Computed values

harmonic transition-state theory on rev-vdW-DF2 gives the reaction Ni(dmap)2* → Ni(dmap)* + dmap* on Ni/Si-terminated NiSi(010) (axes b < a < c) (dmap: 1-dimethylamino-2-propoxide) (remark: this method missed its lab check on barriers) a log10(kf/s⁻¹) at 200 °C of 12.2, a log10(kf/s⁻¹) at 300 °C of 12.2, a log10(kf/s⁻¹) at 400 °C of 12.3, a 300 °C reverse rate constant per site at unit coverages, log10(k/s⁻¹) of -5.2 and a log10 of the reactive sticking coefficient at 300 °C of 0.0. harmonic transition-state theory on RPBE//rev-vdW-DF2 gives the splitting of adsorbed Si3H8 into adsorbed SiH3SiHSiH3 and one hydrogen adatom on Si-terminated Mo3Si(110) with silicon predeposited at an areal density of 8.9 atoms/nm² (cell cross-section 1.35 nm^2) (remark: the barrier may be too low, as DFT didn't follow the whole path; the reactant is unbound in this method, so this means little) a log10(kf/s⁻¹) at 200 °C of 5.0, a log10(kf/s⁻¹) at 300 °C of 6.2 and a log10(kf/s⁻¹) at 400 °C of 7.0. harmonic transition-state theory on rev-vdW-DF2 predicts that Ru(cyclo-CCHCHCHCH)(C2H5)(CO)2* → Ru(C2H5)(CO)2* + cyclo-CCHCHCHCH* on Ru(10-15) (remark: this method missed its lab check on barriers; an adsorbate's ring lies on the surface, and has nearly left its metal) has a log10(kf/s⁻¹) at 200 °C of 4.8, a log10(kf/s⁻¹) at 300 °C of 6.4 and a log10(kf/s⁻¹) at 400 °C of 7.5. harmonic transition-state theory on RPBE//rev-vdW-DF2 gives the step SiF3CH3* → CH3* + SiF3* on the tetragonal polymorph of MoSi2, (110) facet, Mo/Si-terminated (remark: DFT didn't follow the whole path; the reactant is unbound in this method, so this means little) a log10(kf/s⁻¹) at 200 °C of -2.0, a log10(kf/s⁻¹) at 300 °C of 0.3 and a log10(kf/s⁻¹) at 400 °C of 1.9. harmonic transition-state theory on rev-vdW-DF2 predicts that the surface step ScI2* + H* → ScI* + HI* on the Sc/Si-terminated (010) surface of ScSi, indexed with axes c < a < b (remark: this method missed its lab check on barriers; close to its periodic image, so may depend on the cell's size; a lower minimum lies just before the saddle; no saddle, and the path may rise further) has a log10 of the forward rate constant in site⁻¹ s⁻¹ at 200 °C and unit coverages of -18.6, a log10 of the forward rate constant in site⁻¹ s⁻¹ at 300 °C and unit coverages of -12.8 and a log10 of the forward rate constant in site⁻¹ s⁻¹ at 400 °C and unit coverages of -8.8. harmonic transition-state theory on optB88-vdW//rev-vdW-DF2 predicts that the reaction CHNH2* → NH2* + CH* on Al/Cu-terminated η2-CuAl(001) (axes b < c < a) (remark: the same calculation in rev-vdW-DF2 missed its lab check on barriers) has a log10(kf/s⁻¹) at 200 °C of 5.1, a log10(kf/s⁻¹) at 300 °C of 6.7, a log10(kf/s⁻¹) at 400 °C of 7.8 and a 300 °C reverse rate constant per site at unit coverages, log10(k/s⁻¹) of -1.2. harmonic transition-state theory on RPBE//rev-vdW-DF2 gives the reaction Ni(dmap)2* → Ni(CH3N(CH3)CH2C(CH3)O)(dmap)* + H* on Al/Ni-terminated NiAl(110) precovered with 12.2 Al per nm² (1.64 nm² cell, dmap: 1-dimethylamino-2-propoxide) (remark: only an estimate, as no saddle converged; may be too fast, as any rise to the separated fragments isn't counted; further bonds break past the saddle) a log10(kf/s⁻¹) at 200 °C of 1.7, a log10(kf/s⁻¹) at 300 °C of 3.9, a log10(kf/s⁻¹) at 400 °C of 5.5 and a log10 of the reactive sticking coefficient at 300 °C of -9.8. harmonic transition-state theory on r2SCAN+rVV10//rev-vdW-DF2 gives the reaction Ir(CH2CHCHCH2)(Cp)* + O* → Ir(CH2CHCCH2)(Cp)* + OH* on Ir(211) (remark: the same calculation in rev-vdW-DF2 missed its lab check on barriers; the barrier may be far too high, as the path may not begin at the reactant's lowest pose) a log10 of the forward rate constant in site⁻¹ s⁻¹ at 200 °C and unit coverages of -5.4, a log10 of the forward rate constant in site⁻¹ s⁻¹ at 300 °C and unit coverages of -2.2, a log10 of the forward rate constant in site⁻¹ s⁻¹ at 400 °C and unit coverages of 0.0 and a 300 °C reverse rate constant per site at unit coverages, log10(k/s⁻¹) of -11.3. harmonic transition-state theory on optB88-vdW//rev-vdW-DF2 gives SiH2I2* → SiHI2* + H* on tetragonal WSi2(112), Si-terminated, 4.0 N(CH3)2 nm⁻² precoverage (cell cross-section 1.24 nm^2) (remark: the same calculation in rev-vdW-DF2 missed its lab check on clean surfaces' barriers; the barrier may be too low, as DFT didn't follow the whole path) a log10(kf/s⁻¹) at 200 °C of 6.1, a log10(kf/s⁻¹) at 300 °C of 7.3, a log10(kf/s⁻¹) at 400 °C of 8.1, a 300 °C reverse rate constant per site at unit coverages, log10(k/s⁻¹) of 4.5 and a log10 γ (reaction probability per gas-phase collision with the surface, no blocking by the layer, 300 °C) of -5.3. harmonic transition-state theory on r2SCAN+rVV10//rev-vdW-DF2 predicts that the reaction Al(N(CH3)2)2(MeCp)* → Al(N(CH3)2)2* + (MeCp)* on Al-terminated D023-ZrAl3(110) (remark: the same calculation in rev-vdW-DF2 missed its lab check on barriers) has a log10(kf/s⁻¹) at 200 °C of 8.0, a log10(kf/s⁻¹) at 300 °C of 8.8, a log10(kf/s⁻¹) at 400 °C of 9.4, a 300 °C reverse rate constant per site at unit coverages, log10(k/s⁻¹) of 5.1 and a log10 of the reactive sticking coefficient at 300 °C of 0.0. harmonic transition-state theory on optB88-vdW//rev-vdW-DF2 predicts that the splitting of an acac ligand from adsorbed Mo(acac)3, giving adsorbed Mo(acac)2 and co-adsorbed acac, on the molybdenum (110) surface precovered with 8.0 CO per square nanometre (1.75 nm² cell, acac: acetylacetonate) (remark: the same calculation in rev-vdW-DF2 missed its lab check on clean surfaces' barriers; a lower path may have been missed; may be too fast, as any rise to the separated fragments isn't counted) has a log10(kf/s⁻¹) at 200 °C of 8.5, a log10(kf/s⁻¹) at 300 °C of 9.5 and a log10(kf/s⁻¹) at 400 °C of 10.2. harmonic transition-state theory on optB88-vdW//rev-vdW-DF2 gives the reaction Ru(CH2C(CH)CH2)* → Ru* + CH2C(CH)CH2* on Al/Ru-terminated RuAl(110) (remark: the same calculation in rev-vdW-DF2 missed its lab check on barriers; the barrier may be far too high, as the path may not begin at the reactant's lowest pose) a log10(kf/s⁻¹) at 200 °C of 1.9, a log10(kf/s⁻¹) at 300 °C of 3.8, a log10(kf/s⁻¹) at 400 °C of 5.2 and a 300 °C reverse rate constant per site at unit coverages, log10(k/s⁻¹) of 8.6. harmonic transition-state theory on rev-vdW-DF2 gives the reaction Si3H8* → SiH3SiH2SiH2* + H* on Co/Si-terminated CoSi(100) precovered with 3.4 CH2CHCH2 per nm² (1.17 nm² cell) (remark: this method missed its lab check on clean surfaces' barriers; the layer rearranges into a higher form than its reference, and a lower one may exist; it may split as it lands) a log10(kf/s⁻¹) at 200 °C of 11.6, a log10(kf/s⁻¹) at 300 °C of 11.6 and a log10(kf/s⁻¹) at 400 °C of 11.7. harmonic transition-state theory on RPBE//rev-vdW-DF2 gives the reaction Rh(acac)(cod)* + O* → Rh(CH3C(O)CHC(CH2)O)(cod)* + OH* on Rh(111) precovered with 5.1 O per nm² (1.57 nm² cell, acac: acetylacetonate, cod: 1,5-cyclooctadiene) (remark: may be too fast, as any rise to the separated fragments isn't counted) a log10 of the forward rate constant in site⁻¹ s⁻¹ at 200 °C and unit coverages of 6.3, a log10 of the forward rate constant in site⁻¹ s⁻¹ at 300 °C and unit coverages of 7.4 and a log10 of the forward rate constant in site⁻¹ s⁻¹ at 400 °C and unit coverages of 8.2. harmonic transition-state theory on optB88-vdW//rev-vdW-DF2 gives bond scission in adsorbed SiClOCH(CH3)2 yielding SiOCH(CH3)2* + Cl* on the Si/Ti-terminated (131) plane of the C54 polymorph of TiSi2 (Miller indices for a < b < c) (remark: the same calculation in rev-vdW-DF2 missed its lab check on barriers; no saddle, and the path may rise further) a log10(kf/s⁻¹) at 200 °C of 12.4, a log10(kf/s⁻¹) at 300 °C of 12.4, a log10(kf/s⁻¹) at 400 °C of 12.5 and a 300 °C reverse rate constant per site at unit coverages, log10(k/s⁻¹) of 6.6. harmonic transition-state theory on optB88-vdW//rev-vdW-DF2 gives the reaction MoOI4* → MoOI3* + I* on Si-terminated Mo5Si3(110) (remark: the same calculation in rev-vdW-DF2 missed its lab check on barriers) a log10(kf/s⁻¹) at 200 °C of 12.0, a log10(kf/s⁻¹) at 300 °C of 12.1, a log10(kf/s⁻¹) at 400 °C of 12.2, a 300 °C reverse rate constant per site at unit coverages, log10(k/s⁻¹) of 0.8 and a log10 of the reactive sticking coefficient at 300 °C of 0.0. harmonic transition-state theory on rev-vdW-DF2 predicts that the surface reaction SiH3Cl* → SiH3* + Cl* on silicon-terminated NbSi2(10-12) precovered with 7.8 CH3/nm² (cell cross-section 1.53 nm^2) (remark: this method missed its lab check on clean surfaces' barriers; the surface itself rearranges; the layer rearranges into a higher form than its reference, and a lower one may exist; the barrier may be too high, as the path starts above the reactants' lowest state; may include a further rebuilding of the surface; the barrier may be too low, as DFT didn't follow the whole path) has a log10(kf/s⁻¹) at 200 °C of 4.4, a log10(kf/s⁻¹) at 300 °C of 5.9, a log10(kf/s⁻¹) at 400 °C of 6.9 and a 300 °C reverse rate constant per site at unit coverages, log10(k/s⁻¹) of 1.5. harmonic transition-state theory on rev-vdW-DF2 gives CH3N(CH3)CH2CH(O)N(CH3)CH3(a) → CH3N(CH3)CH(O)CHN(CH3)CH3(a) + H(a) on the Co(0001) facet (remark: this method missed its lab check on barriers) a log10(kf/s⁻¹) at 200 °C of 2.1, a log10(kf/s⁻¹) at 300 °C of 3.8, a log10(kf/s⁻¹) at 400 °C of 5.0 and a 300 °C reverse rate constant per site at unit coverages, log10(k/s⁻¹) of 5.4. harmonic transition-state theory on optB88-vdW//rev-vdW-DF2 gives the surface reaction Si2Cl6* → SiCl2SiCl3* + Cl* on silicon-terminated CoSi2(111) precovered with 3.6 CO/nm² (cell cross-section 1.12 nm^2) (remark: the same calculation in rev-vdW-DF2 missed its lab check on clean surfaces' barriers; may be too fast, as any rise to the separated fragments isn't counted) a log10(kf/s⁻¹) at 200 °C of -0.9, a log10(kf/s⁻¹) at 300 °C of 1.5, a log10(kf/s⁻¹) at 400 °C of 3.2 and a log10 γ (reaction probability per gas-phase collision with the surface, no blocking by the layer, 300 °C) of -8.6. harmonic transition-state theory on RPBE//rev-vdW-DF2 predicts that SiH4* → SiH3* + H* on Si/Ti-terminated Ti5Si3(0001) (remark: the program warned about an electronic state; it probably has a faster way to split) has a log10(kf/s⁻¹) at 200 °C of 8.4, a log10(kf/s⁻¹) at 300 °C of 9.2, a log10(kf/s⁻¹) at 400 °C of 9.8, a 300 °C reverse rate constant per site at unit coverages, log10(k/s⁻¹) of 0.5 and a log10 of the reactive sticking coefficient at 300 °C of 0.0. harmonic transition-state theory on rev-vdW-DF2 gives the reaction SiH4* + I* -> SiH3* + HI* on silicon-terminated TaSi2(10-12) precovered with 6.5 I/nm² (cell cross-section 1.53 nm^2) (remark: this method missed its lab check on clean surfaces' barriers; the surface itself rearranges; an adsorbed state may be short-lived; the barrier may be far too high, as the path may not begin at the reactant's lowest pose; the search may have missed a lower arrangement of the layer) a log10 of the forward rate constant in site⁻¹ s⁻¹ at 200 °C and unit coverages of -4.1, a log10 of the forward rate constant in site⁻¹ s⁻¹ at 300 °C and unit coverages of -1.6 and a log10 of the forward rate constant in site⁻¹ s⁻¹ at 400 °C and unit coverages of 0.2. harmonic transition-state theory on RPBE//rev-vdW-DF2 predicts that the reaction cyclo[CCHCHCHCH]* → CHCHCHCHC* on Al/Cu-terminated θ-CuAl2(101) has a log10(kf/s⁻¹) at 200 °C of -4.6, a log10(kf/s⁻¹) at 300 °C of -1.5, a log10(kf/s⁻¹) at 400 °C of 0.7 and a 300 °C reverse rate constant, log10(k/s⁻¹) of 6.7. harmonic transition-state theory on RPBE//rev-vdW-DF2 gives the splitting of adsorbed Ni(CH2CHCH2)2 into adsorbed Ni(CH2CHCH2)(CH2CHCH) and one hydrogen adatom on Si-terminated NiSi2(111) with silicon predeposited at an areal density of 15.6 atoms/nm² (cell cross-section 1.15 nm^2) (remark: the surface itself rearranges; the layer rearranges into a higher form than its reference, and a lower one may exist; may be too fast, as any rise to the separated fragments isn't counted) a log10(kf/s⁻¹) at 200 °C of 0.4, a log10(kf/s⁻¹) at 300 °C of 2.6, a log10(kf/s⁻¹) at 400 °C of 4.2 and a log10 of the reactive sticking coefficient at 300 °C of -11.4. harmonic transition-state theory on optB88-vdW//rev-vdW-DF2 predicts that the reaction between N,N′-dimethylacetamidinate (Me-amd*) and O* forming CH3NC(CH3)NCH2* and OH* on Cu(111) (Me-amd: N,N'-dimethylacetamidinate) (remark: the same calculation in rev-vdW-DF2 missed its lab check on barriers) has a log10 of the forward rate constant in site⁻¹ s⁻¹ at 200 °C and unit coverages of 4.1, a log10 of the forward rate constant in site⁻¹ s⁻¹ at 300 °C and unit coverages of 5.5, a log10 of the forward rate constant in site⁻¹ s⁻¹ at 400 °C and unit coverages of 6.5 and a 300 °C reverse rate constant per site at unit coverages, log10(k/s⁻¹) of 6.2. harmonic transition-state theory on rev-vdW-DF2 gives dmap dissociation from adsorbed AlH2(dmap) on Al-terminated Ni2Al3(10-11) (dmap: 1-dimethylamino-2-propoxide) (remark: this method missed its lab check on barriers; the surface itself rearranges; the barrier may be too low, as DFT didn't follow the whole path; DFT didn't follow the whole path) a log10(kf/s⁻¹) at 200 °C of -1.3, a log10(kf/s⁻¹) at 300 °C of 1.2, a log10(kf/s⁻¹) at 400 °C of 3.0, a 300 °C reverse rate constant per site at unit coverages, log10(k/s⁻¹) of 1.7 and a log10 of the reactive sticking coefficient at 300 °C of 0.0. harmonic transition-state theory on r2SCAN+rVV10//rev-vdW-DF2 gives the reaction ScCp2Cl* + H* → ScCp2* + HCl* on Al/Sc-terminated Al3Sc(111) precovered with 10.3 H per nm² (cell cross-section 2.03 nm^2) (remark: the same calculation in rev-vdW-DF2 missed its lab check on clean surfaces' barriers; the saddle has no imaginary mode on a rigid slab; may be too fast, as any rise to the separated fragments isn't counted) a log10 of the forward rate constant in site⁻¹ s⁻¹ at 200 °C and unit coverages of -9.0, a log10 of the forward rate constant in site⁻¹ s⁻¹ at 300 °C and unit coverages of -5.1 and a log10 of the forward rate constant in site⁻¹ s⁻¹ at 400 °C and unit coverages of -2.5. harmonic transition-state theory on optB88-vdW//rev-vdW-DF2 gives the dissociation step Mo(HBr)(NH)Br3(ad) → Mo(NH)Br3(ad) + HBr(ad) on β-Mo2N(001) with mixed Mo/N termination (remark: the same calculation in rev-vdW-DF2 missed its lab check on barriers) a log10(kf/s⁻¹) at 200 °C of 4.9, a log10(kf/s⁻¹) at 300 °C of 6.4 and a log10(kf/s⁻¹) at 400 °C of 7.5. harmonic transition-state theory on RPBE//rev-vdW-DF2 predicts that the surface reaction IrF6(ads) → IrF5(ads) + F(ads) on Al/Ir-terminated IrAl(110) initially covered with 7.8 H adatoms per nm² (cell cross-section 1.02 nm^2) (remark: the layer rearranges into a higher form than its reference, and a lower one may exist; an adsorbed state may be short-lived; may be too fast, as any rise to the separated fragments isn't counted) has a log10(kf/s⁻¹) at 200 °C of 12.4, a log10(kf/s⁻¹) at 300 °C of 12.4 and a log10(kf/s⁻¹) at 400 °C of 12.4. harmonic transition-state theory on RPBE//rev-vdW-DF2 gives the reaction Ti(N(CH3)2)2Cl2* → Ti(N(CH3)2)2Cl* + Cl* on Al-terminated γ-TiAl(110) precovered with 5.8 C2H5 per nm² (1.37 nm² cell) (remark: the surface itself rearranges; the barrier may be too high, as the path starts above the reactants' lowest state; may include the slab's own magnetism; the program warned about an electronic state; the layer rearranges into a higher form than its reference, and a lower one may exist; may include a further rebuilding of the surface; may be too fast, as any rise to the separated fragments isn't counted; the reactant is unbound in this method, so this means little) a log10(kf/s⁻¹) at 200 °C of -14.3, a log10(kf/s⁻¹) at 300 °C of -9.9 and a log10(kf/s⁻¹) at 400 °C of -6.8.